Simulation summary

With LAK + defect scattering theory, we obtain for S on Si's site in CoSi [P213] (remark: not checked against measurements; only the initial slope, as a whole at.% may add far less; may not be converged with the cell's size) a residual resistivity in the dilute limit of 268 μΩ cm per at.%.

Calculations on the reaction Rh(CH2CHCHCH2)* + O* → Rh* + CH2CHCHCH2O* on Rh(111) with r2SCAN+rVV10//rev-vdW-DF2 (remark: the same calculation in rev-vdW-DF2 missed its lab check; the saddle is only one stage's, and another may be higher; DFT didn't follow the whole path; the slab's lower magnetic state isn't used) yield an activation barrier from the separately adsorbed reactants of 1.70 eV.

Calculations on the reaction [C4H9S]* + HfCl4 → Cl* + [C4H9S]HfCl3 at a full inhibitor layer of butanethiol (bound by BuSH → C4H9S* + ½ H2; 5.7 per nm²), less one molecule per cell, on clean Ru(0001) (simulation cell cross-section 1.57 nm²) with rev-vdW-DF2//r2SCAN+rVV10 (remark: not checked against measurements; from a constrained structure, not a true saddle; the top may be a constrained point on the way into the layer) yield a transition-state energy (relative to the separated reactants) of 0.99 eV.

Calculations on Si(NiPr2)(g) + e⁻ → Si(g) + NiPr2⁻(g) with PBE0-D3(BJ)//ωB97X-D3(BJ) (remark: not checked against measurements) yield a thermochemical threshold energy at 0 K of 3.19 eV.

Calculations on the Ru monomer on Mo(110) with a quarter of the first-layer atoms replaced by Sn with transition-state theory on RPBE with r2SCAN+rVV10's prefactor (remark: not checked against measurements; the added element's arrangement is assumed; the prefactor is assumed, and may be tenfold off) yield a rate per path of exchange with a surface atom (25 °C) of 0.20 s⁻¹, a rate per path of exchange with a surface atom (100 °C) of 74 s⁻¹, a rate per path of exchange with a surface atom (250 °C) of 61000 s⁻¹ and a rate per path of exchange with a surface atom (400 °C) of 2.5e+06 s⁻¹.

Calculations on the Pt_i defect in α-quartz silica (spin state with total moment 1 μB for defect charge +1 and 0 μB for defect charge 0) with r2SCAN (remark: such barriers missed their lab check, and real ones can be far lower) yield a classical capture barrier from the configuration-coordinate curves (electron capture at charge +1) of 1.95 eV, a Marcus capture barrier (electron capture at charge +1) of 0.87 eV, a classical capture barrier from the configuration-coordinate curves (hole capture at charge 0) of 0.35 eV and a Marcus capture barrier (hole capture at charge 0) of 0.15 eV.

Calculations on an O atom (bonded to 1 In, 1 Ga and 1 Zn; to 1 Ga and 3 Zn without the defect; 1.67 Å from the defect) at interstitial H (charge -1; as a hydroxyl; nearest metals Ga at 2.4 Å, Zn at 2.5 Å, Ga at 2.5 Å, Zn at 2.7 Å and Zn at 2.8 Å) in a-InGaZnO4 (cooling rate 3 K/ps) with LAK on r2SCAN geometries (remark: such values missed their lab check; a learned potential made the glass; it may ionize in a larger cell; metals trap two of the electrons, and in HSE06 such forms are almost never as stable as charge +1; includes a lasting rearrangement of the glass) yield a quadrupole coupling C_Q of ¹⁷O of 3.54 MHz.

Calculations on a N_O-V_O pair in hafnium silicate [I4_1/amd, no. 141] (charge 0, spin 1/2, about Cs symmetry, nucleus: O with 1 Si at 1.64 Å and 2 Hf at 2.11 to 2.24 Å, 1.64 Å from the atom with the most spin, mean of 2 alike) with HSE06 (remark: this charge is never the stable one) yield a principal ¹⁷O hyperfine value (smallest in size) of -18.1 MHz, a principal ¹⁷O hyperfine value (middle in size) of -18.5 MHz, a principal ¹⁷O hyperfine value (largest in size) of -38.9 MHz and a core-polarization part of the isotropic ¹⁷O hyperfine coupling of 5.18 MHz.

Calculations on a slab model of the orthorhombic Pca21 ZrO2 (101) surface (free-standing, 8 cation layers) (polar direction c, 37 Å² surface cell with 1 H⁺ attached to the negative face and 1 NH2⁻ to the positive face) with r2SCAN+rVV10 (remark: not checked against measurements) yield a mean cation Bader charge in cation layer 1 (counted from the polarization's positive face) of 2.60 e, a mean cation Bader charge in cation layer 2 (counted from the polarization's positive face) of 2.65 e, a mean cation Bader charge in cation layer 3 (counted from the polarization's positive face) of 2.68 e, a mean cation Bader charge in cation layer 4 (counted from the polarization's positive face) of 2.68 e, a mean cation Bader charge in cation layer 5 (counted from the polarization's positive face) of 2.68 e and a mean cation Bader charge in cation layer 6 (counted from the polarization's positive face) of 2.68 e.

With ωB97X-D3(BJ), we obtain for gaseous InBr⁻ (doublet, anion of: indium monobromide) a Hirshfeld charge on the In atom of -0.47 e, a Hirshfeld charge on the Br atom of -0.54 e, a Hirshfeld spin population on the In atom of 0.95 and a Hirshfeld spin population on the Br atom of 0.05.

Calculations on V_O defect in the interface region of a-Al2O3 on a-InGaZnO4 (6.6 Å into the amorphous InGaZnO4 from interface 2, total charge +2, reaction: H in the O vacancy + H on a nearby anion → the vacancy + H2) with HSE06 (remark: one path at one site in one model; the reactants have a lower arrangement; not checked against measurements) yield a forward barrier of 0.36 eV and a reaction energy (final less initial state) of -0.32 eV.

With HSE06+D3(BJ)//r2SCAN+rVV10, we obtain for a single W adatom on monolayer 1T-HfS2 (remark: the same calculation in r2SCAN+rVV10 missed its lab check on metal adatoms) an adsorption energy from the free atom (negative if bound) of -4.482 eV.